Computed values

crystal & symmetry & system & theory & remark & result \\
\hline
Ti3W4 & R-3m & (0001) surface, 12.7 Å film & HSE06 & doubtful: it includes the strain energy of another functional's geometry & surface energy σ 3.41 J m⁻² \\
Sn4GeTe5 & R-3m & - & LDA & doubtful: it includes the strain energy of another functional's geometry & formation enthalpy -0.24 eV/atom \\
CV2 & P-3m1 & Cl substituting for C, 1 in 9 & r²SCAN+SOC & doubtful & substitution energy E$_{sub}$ 3.01 eV \\
In2Al & C2/c & - & r²SCAN+D3(BJ)-ATM+SOC & - & average volume per atom 22.9 Å³ per atom \\